r²SCAN+rVV10 predicts that CsC3N3Se3 (C2/c) has an isochoric specific heat at 298 K of 0.443 J/(g K).